Computed values

With RPBE on r2SCAN geometries, we obtain for Re_W in a-Ta40W35Si25 (mean over sites) (remark: not checked against measurements; a learned potential made the glass; only 2 sites gave a value; sites were chosen for an easy hop of the host's atom) an E_bind to an adjacent W vacancy (> 0 for attraction) of 0.05 eV, a ΔE‡ for the hop into a neighboring W vacancy of 1.44 eV and an activation energy of the vacancy hop relative to that of W itself (difference in barriers minus vacancy binding) of -0.03 eV.
Calculations on Ge_W in a-Ru46W28N26 (mean over sites) with PBEsol on r2SCAN geometries (remark: not checked against measurements; a learned potential made the glass; only 1 site gave a value; sites were chosen for an easy hop of the host's atom) yield an E_bind to an adjacent W vacancy (> 0 for attraction) of -0.63 eV and an activation energy of the vacancy hop relative to that of W itself (difference in barriers minus vacancy binding) of -0.07 eV.
With PBEsol on r2SCAN geometries, we obtain for Be_W in a-WN (mean over sites) (remark: not checked against measurements; a learned potential made the glass; some hops differ from the host atom's; only 1 site gave a value; sites were chosen for an easy hop of the host's atom) an E_bind to an adjacent W vacancy (> 0 for attraction) of 1.09 eV.
With r2SCAN meta-GGA, we obtain for Ga on W's site in amorphous WSi2 (mean over sites) (remark: not checked against measurements; a learned potential made the glass; some hops differ from the host atom's; only 2 sites gave a value; sites were chosen for an easy hop of the host's atom) an E_bind to an adjacent W vacancy (> 0 for attraction) of 0.40 eV and an activation energy of the vacancy hop relative to that of W itself (difference in barriers minus vacancy binding) of -1.50 eV.
With PBEsol on r2SCAN geometries, we obtain for V substituting for W in amorphous W36Si14N50 (mean over sites) (remark: not checked against measurements; a learned potential made the glass; some hops differ from the host atom's; sites were chosen for an easy hop of the host's atom) an E_bind to an adjacent W vacancy (> 0 for attraction) of -0.14 eV.
With RPBE on r2SCAN geometries, we obtain for Ge_W in a-W39Si23N38 (mean over sites) (remark: not checked against measurements; a learned potential made the glass; some hops don't start from their lowest state; some hops differ from the host atom's; sites were chosen for an easy hop of the host's atom) an E_bind to an adjacent W vacancy (> 0 for attraction) of 0.20 eV.
Calculations on Pt on W's site in amorphous W4N (mean over sites) with PBEsol on r2SCAN geometries (remark: not checked against measurements; a learned potential made the glass; some hops don't start from their lowest state; sites were chosen for an easy hop of the host's atom) yield an E_bind to an adjacent W vacancy (> 0 for attraction) of 0.18 eV, a ΔE‡ for the hop into a neighboring W vacancy of 0.66 eV and an activation energy of the vacancy hop relative to that of W itself (difference in barriers minus vacancy binding) of -0.26 eV.